DFT results

crystal, space group, system, expt., functional, remark, result
MgGa2Te4, I-4, -, -, DFT-r2SCAN, -, atomic volume 33 Å³ per atom
Rb2TcNCl5, No. 139, -, -, r2SCAN+rVV10, -, atomic volume 27 Å³ per atom
Sr2Mg(BO3)2, C2/m, -, -, DFT-PBE, -, mass density 4.10 g/cm3; formation energy with respect to competing phases -9 meV/atom; cohesion energy 6.07 eV per atom
K2Ag2SiS4, No. 72, -, -, r2SCAN+rVV10, -, mass density 3.31 g/cm3; cohesion energy 3.67 eV per atom
KCaMnO4, Cmcm, -, -, r2SCAN+U, the magnetic order is undecided, maximum magnetic moment on an individual atom 1.52 μ_B; magnetization 0.00 T; energy advantage of parallel spin alignment over the best alternative arrangement 0.0 meV per magnetic atom
FeNbBr6, No. 1, -, -, r2SCAN+U, -, net magnetic moment μ 0.4 Bohr magnetons per atom
FeVO3, P-1, -, "FeVO3 (phase not stated): saturation moment per atom 0.03 μB (4.2 K, at 11 kG, weak net moment, vibrating coil magnetometer)", r2SCAN+U, -, net magnetic moment μ 0.0 Bohr magnetons per atom
FeTe, C2/m, -, "FeTe (P4/nmm): cohesive energy 650 kJ/mol (heats of formation); FeTe (tetragonal, P4/nmm): density 6.8 g/cm³ (298 K)", r2SCAN+rVV10, -, mass density 5.95 g/cm3; cohesion energy 3.78 eV per atom; Fermi-level density of states 0.15 per eV per atom
AgCd2InSe4, No. 112, -, -, DFT-HSE06, -, computed VBM–CBM gap 1.1 eV
Ti2Fe3Ni, No. 194, -, -, DFT-r2SCAN, -, net magnetic moment μ 0.8 Bohr magnetons per atom
Ba2H3PO4(HPO3)2, No. 1, non-spin-polarized, -, DFT-r2SCAN, -, computed VBM–CBM gap 6.2 eV
Sc8Rh7, No. 221, -, -, DFT-r2SCAN, -, atomic volume 18 Å³ per atom